DFT results

Task: estimate the r2SCAN result for Co$_{4}$Si$_{7}$Ti$_{4}$ in I4/mmm.
Answer: bulk elastic modulus 199 GPa

Task: estimate the r2SCAN result for InTi$_{2}$Zn$_{2}$ in P4/m.
Answer: bulk elastic modulus 100 GPa

Q: What does r2SCAN give for CrMg$_{2}$S$_{8}$Sc$_{3}$ in R$\bar{3}$m?
A: The bulk elastic modulus is 77 GPa.

Task: estimate the r2SCAN result for CuHgSe2 in I-42d.
Answer: bulk elastic modulus 62 GPa

Q: What does r2SCAN give for hR24-WB3 in R-3m?
A: The bulk elastic modulus is 300 GPa.

Task: estimate the r2SCAN result for IrMoSi in Pnma.
Answer: bulk elastic modulus 275 GPa

Q: What does r2SCAN give for Ba$_{3}$O$_{6}$P$_{2}$ in P$\bar{1}$?
A: The bulk elastic modulus is 51 GPa.

Q: What does r2SCAN give for chalcopyrite CuGaTe$_{2}$?
A: The bulk elastic modulus is 55 GPa.
Experiment gives it a bulk modulus of 44 GPa (chalcopyrite).